Q: What does r2SCAN meta-GGA give for Co on Si's site in GeSi3 (P-4m2) (an ordered alloy, on the 1c site with 4 Si neighbours at a mean 2.36 Å) (remark: this charge state isn't settled)?
A: The r_min(Co–Si), charge state q = -1 is 2.18 angstrom and the Co displacement from the ideal lattice site, charge state -1 is 0.27 angstrom.